{"formula": "methylated amorphous SiO2 with 2.8 Si-CH3/nm² and 1.4 OH/nm² (model of SiOCH)", "case": "tricarbonyl(trimethylenemethane)ruthenium adsorbed on a full inhibitor layer of 1,3-diisopropylimidazol-2-ylidene (bound by IiPr + H* → C9H17N2*; 0.7 per nm²), surface cell area 1.45 nm², p = 10 Pa", "xc": "transition-state theory on optB88-vdW//r²SCAN+rVV10", "remark": "not checked against measurements; one patch of a glass that a learned potential made; the slab may have a lower form; with estimated vibrations", "log10 of the equilibrium fractional coverage by the intact molecule, ignoring reactions (250 °C)": -7.2}
{"formula": "clean W(110) surface", "case": "Mo(CO)6 adsorbed on a full inhibitor layer of aniline (bound by aniline → C6H6N* + ½ H2; 2.7 per nm²), less one molecule per cell,, surface cell area 1.48 nm², p = 10 Pa", "xc": "transition-state theory on r²SCAN+rVV10", "remark": "not checked against measurements; with estimated vibrations", "log10 of the equilibrium fractional coverage by the intact molecule, ignoring reactions (250 °C)": -9.3}
{"formula": "amorphous HfO2 with 6.7 OH per nm²", "case": "Hf(NO3)4 adsorbed on a full inhibitor layer of aniline (bound by aniline + OH* → C6H6N* + H2O; 4.2 per nm²), 1.19 nm² cell, gas at 10 Pa", "xc": "transition-state theory on HSE06-D3(BJ)//r²SCAN+rVV10", "remark": "not checked against measurements; one patch of a glass that a learned potential made; with estimated vibrations", "log10 of the equilibrium fractional coverage by the intact molecule, ignoring reactions (250 °C)": -9.7}
{"formula": "pristine TiN(100)", "case": "bis(cyclopentadienyl)nickel adsorbed on a full inhibitor layer of butanethiol (bound by BuSH → C4H9S* + ½ H2; 5.6 per nm²), surface cell area 1.78 nm², p = 10 Pa", "xc": "transition-state theory on r²SCAN+rVV10", "remark": "not checked against measurements; the reference layer relaxed to a lower form; with estimated vibrations", "log10 of the equilibrium fractional coverage by the intact molecule, ignoring reactions (250 °C)": -9.7}